Calculated properties

[HSE06] beta-Ga2O3 (space group C2/m), Fe on Ga's site next to In on Ga's site, charge +1, spin 2, on the Ga site with 6 O at a mean 2.00 Å and the Ga site with 6 O at a mean 2.00 Å, about C1 symmetry, nucleus: Ga with 4 O at 1.82 to 1.89 Å, 3.39 Å from the atom with the most spin (remark: the ground state is unsure; the isotropic part lacks core polarization): principal ⁶⁹Ga hyperfine value (smallest in size) = 7.52 MHz, principal ⁶⁹Ga hyperfine value (middle in size) = 7.61 MHz, principal ⁶⁹Ga hyperfine value (largest in size) = 10.2 MHz
[HSE06] hexagonal gallium nitride, As–P complex (As_N–P_N), charge +1, spin 1/2, about C1 symmetry, nucleus: Ga with 3 N at 1.92 to 1.93 Å and 1 As at 2.29 Å, 2.29 Å from the atom with the most spin, the lower in isotropic coupling's size of 2 such (remark: the isotropic part lacks core polarization): principal ⁶⁹Ga hyperfine value (smallest in size) = -28.3 MHz, principal ⁶⁹Ga hyperfine value (middle in size) = -29.4 MHz, principal ⁶⁹Ga hyperfine value (largest in size) = -32.7 MHz
[HSE06] zinc-blende gallium arsenide (space group F-43m, No. 216), Zn–vacancy complex (Zn_Ga–Vac_As), charge -1, spin 1/2, about Cs symmetry, nucleus: Ga with 4 As at 2.45 to 2.46 Å, 4.15 Å from the atom with the most spin (remark: this charge is never the stable one; the isotropic part lacks core polarization): principal ⁶⁹Ga hyperfine value (smallest in size) = 114 MHz, principal ⁶⁹Ga hyperfine value (middle in size) = 115 MHz, principal ⁶⁹Ga hyperfine value (largest in size) = 131 MHz
[HSE06] wurtzite ZnO (space group P63mc), Ag on Zn's site next to Ga on Zn's site, charge +1, spin 1/2, about C1 symmetry, nucleus: Ga with 4 O at 1.83 to 1.87 Å, part of the defect, 3.53 Å from the atom with the most spin (remark: the isotropic part lacks core polarization): principal ⁶⁹Ga hyperfine value (smallest in size) = -0.35 MHz, principal ⁶⁹Ga hyperfine value (middle in size) = -1.08 MHz, principal ⁶⁹Ga hyperfine value (largest in size) = -1.27 MHz
[HSE06] InGaZnO₄ (IGZO) (space group P2/m, No. 10), Li–Mg complex (Li_Zn–Mg_Zn), Ga and Zn ordered in rows, charge +1, spin 1, about Cs symmetry, nucleus: Ga with 4 O at 1.84 to 1.87 Å, 2.67 Å from the atom with the most spin, mean of 2 alike (remark: the isotropic part lacks core polarization): principal ⁶⁹Ga hyperfine value (smallest in size) = -17.5 MHz, principal ⁶⁹Ga hyperfine value (middle in size) = -18.1 MHz, principal ⁶⁹Ga hyperfine value (largest in size) = -18.4 MHz
[HSE06] HfZrO₄ (HZO) (space group Pc, No. 7), Al–Ga complex (Al_Hf–Ga_Hf), polar orthorhombic phase, Hf and Zr in alternate (001) planes, charge -1, spin 1/2, about C1 symmetry, nucleus: Ga with 4 O at 1.90 to 1.96 Å, part of the defect, 2.76 Å from the atom with the most spin (remark: this charge is never the stable one; the isotropic part lacks core polarization): principal ⁶⁹Ga hyperfine value (smallest in size) = -13.6 MHz, principal ⁶⁹Ga hyperfine value (middle in size) = -14.9 MHz, principal ⁶⁹Ga hyperfine value (largest in size) = -15.1 MHz